First-principles data

r²SCAN+U+rVV10 run on VI2 (space group Pnnm) finished: theoretical density = 5.34 g/cm3 [experiment: VI2 (P-3m1): density = 5.25 g/cm³ (X-ray density)]
r2SCAN meta-GGA run on Sr2ScRuO6 (space group I4/m) finished: theoretical density = 5.47 g/cm3, decomposition energy (negative if stable) = -69 meV/atom, cohesive energy (E_coh) = 5.87 eV atom⁻¹